First-principles data

compound, space group, method, per-atom electron population of the occupied C(2p) states, band center ε_2p − E_VBM of occupied C states [eV], per-atom electron population of the occupied H(1s) states, band center ε_1s − E_VBM of occupied H states [eV], per-atom electron population of the occupied O(2p) states, band center ε_2p − E_VBM of occupied O states [eV]
C22H18N2O4, P-1, r2SCAN+rVV10, 2.8, -4.84, 0.7, -5.89, 4.7, -3.58